compound  space group  case  observed  theory  remark  result
SnCuO2  -  isolated sheet, -1.6% uniaxial strain along a shortest lattice vector  -  PET-OMat-S (machine-learned potential)  -  energy difference ΔE with respect to the unstrained lattice 1.364 meV/atom; 2D uniaxial stress σ (positive in tension) -0.765 N/m
MnZn2O3  Cm  -  -  PBEsol  -  magnetic moment per atom 0.00 μB per atom
ordered GaSe0.75S0.25  P3m1  +1% uniaxial strain along [1-100]  -  PBE+D3(BJ)  -  calculated Eg (direct) 0.815 eV
As2Te3  -  isolated sheet  -  r2SCAN+D3(BJ)  -  VBM depth below vacuum 4.82 eV
GaAl2InO6  Cm  -  -  PBE  -  mean atomic volume 10.9 Å³ per atom
YPtMg  P-62m  -  -  LAK  doubtful: it includes the strain energy of another functional's geometry  formation energy per atom -1.04 eV per atom
rock-salt CdTe  -  +1% biaxial strain in the (001) plane  unstrained CdTe (cubic, F-43m): band gap = 1.45 eV  PBEsol  -  calculated energy band gap 0.00 eV
Li2TaPO6  P4/m  at 2 GPa  -  MACE-MPA-0+D3(BJ) (machine-learned potential)  without LO-TO splitting  highest-frequency Γ mode without LO–TO splitting 917 cm^-1